At the PET-MAD-S 1.6+D3(BJ) (machine-learned potential) level, a (1 0 0)-oriented rutile GeO2 surface (space group P42/mnm, No. 136) (17.7 Å film) shows a surface energy of 1.38 J/m2.
At the PBEsol level, a (11-20)-oriented ScGa3C3 surface (space group P-6m2, No. 187) (6.9 Å film) shows a surface energy of 0.24 J/m2.
According to LDA, a (11-20)-oriented ordered ZnS0.5Se0.5 surface (space group R3m, No. 160) (3.9 Å film) (remark: doubtful: it includes the strain energy of another functional's geometry) has a surface energy of 0.47 J/m2.
At the WC level, a (1 0 0)-oriented AlB2N3 surface (space group I-4m2, No. 119) (6.8 Å film) (remark: doubtful: it includes the strain energy of another functional's geometry) shows a surface energy of 2.56 J/m2.
According to PET-OMat-S (machine-learned potential), a (0 0 1)-oriented CoSbS surface (space group P213, No. 198) (11.5 Å film) has a surface energy of 0.78 J/m2.
At the optB88-vdW level, a (1 0 0)-oriented HfNiSi2 surface (space group Pmn21, No. 31) (7.7 Å film) (remark: doubtful: it includes the strain energy of another functional's geometry) shows a surface energy of 1.40 J/m2.
According to LDA, the (001) surface of CaMgSi (space group Pnma) (16.5 Å film) (remark: doubtful: it includes the strain energy of another functional's geometry) has a surface energy of 1.00 J/m2.
Experimentally, SiO2 (quartz, P3121) has a mean surface energy of 0.78 J/m² (powder). According to MACE-MPA-0 (machine-learned potential), the (0001) face of quartz (SiO2) (space group P3121, No. 152) (9.1 Å film) has a surface energy of 2.20 J/m2.
According to PBE, a (1 0 0)-oriented orthorhombic RhGe surface (11.3 Å film) (remark: doubtful: it includes the strain energy of another functional's geometry) has a surface energy of 1.92 J/m2.
According to PET-OMat-S (machine-learned potential), the (010) surface of Ba2PdO3 (space group Immm) (8.3 Å film) has a surface energy of 0.79 J/m2.
At the MACE-MPA-0+D3(BJ) (machine-learned potential) level, a (10-10)-oriented ordered Mg0.5Zn0.5O surface (space group R-3m, No. 166) (5.2 Å film) shows a surface energy of 2.01 J/m2.
At the r2SCAN level, a (0 1 0)-oriented TiPtSi surface (space group Pnma, No. 62) (9.5 Å film) shows a surface energy of 2.42 J/m2.